DFT-HSE06 gives Ca on Zr's site next to Cl on O's site in monoclinic ZrO2 (space group P21/c) (charge -2, spin 1/2, on the O site with 3 Zr at a mean 2.09 Å, about C1 symmetry, nucleus: Ca with 6 O at 2.21 to 2.45 Å and 1 Cl at 2.66 Å, part of the defect, 3.63 Å from the atom with the most spin) (remark: the isotropic part lacks core polarization) a principal ⁴³Ca hyperfine value (smallest in size) of 0.08 MHz, a principal ⁴³Ca hyperfine value (middle in size) of 0.14 MHz and a principal ⁴³Ca hyperfine value (largest in size) of 0.25 MHz.